{"formula": "Pd6CuAuIn2", "sg": "P-1", "case": "-0.8% biaxial strain in the (001) plane", "xc": "DFT-HSE06", "density of states within about 0.4 eV of the Fermi level [states/eV per atom]": 0.269, "energy relative to the unstrained cell [meV/atom]": 1.749, "mean in-plane stress, positive in tension [GPa]": -2.304}
{"formula": "LuTaSe4", "sg": "P2/c", "case": "at 0.5 GPa", "xc": "DFT-HSE06", "volume [Å³ per atom]": 24.3}
{"formula": "orthorhombic CrCo5", "sg": "Cmmm", "xc": "DFT-r2SCAN", "remark": "doubtful: it includes the strain energy of another functional's geometry", "formation energy [eV per atom]": 0.19}
{"formula": "tetragonal Mn2Ag", "sg": "I4/mmm", "xc": "DFT-r2SCAN", "remark": "not the ground state", "spin polarisation near the Fermi level [%]": -61.23, "largest spin moment on one atom [μB]": 3.748}
{"formula": "rhombohedral SrIn", "sg": "R-3m", "case": "starting from the CuPt-type structure", "xc": "DFT-PBEsol", "volume [Å³ per atom]": 34.8}
{"formula": "rhombohedral lead zirconate (PbZrO3)", "sg": "R-3", "xc": "DFT-r2SCAN", "hole mass (harmonic mean over directions) [m_e]": 0.825}
{"formula": "orthorhombic Ag3AlF8", "sg": "C222", "case": "+1% uniaxial strain parallel to [100]", "xc": "AM05", "theoretical band gap [eV]": 0.00}
{"formula": "hexagonal CdCeCu2", "sg": "P63/mmc", "xc": "MACE-MPA-0 (machine-learned potential)", "elastic constant C44 [GPa]": 27.30, "Poisson's ratio (Hill average)": 0.310, "longitudinal speed of sound in a polycrystal [km/s]": 3.538, "transverse speed of sound in a polycrystal [km/s]": 1.858, "elastic Debye temperature [K]": 227.8}